DFT results

According to DFT-PBE, AlB2-type VB$_2$ in P6/mmm, #191 has a resistivity times mean free path, ρλ (in the basal plane) of 7.776 10⁻¹⁶ Ω m² and a resistivity times mean free path, ρλ (along c) of 6.292 10⁻¹⁶ Ω m².
At the DFT-PBEsol level, ordered Zr$_{0.5}$Ti$_{0.5}$C in R$\bar{3}$m, #166 shows a resistivity times mean free path, ρλ (in the basal plane) of 28.31 10⁻¹⁶ Ω m² and a resistivity times mean free path, ρλ (along c) of 24.08 10⁻¹⁶ Ω m².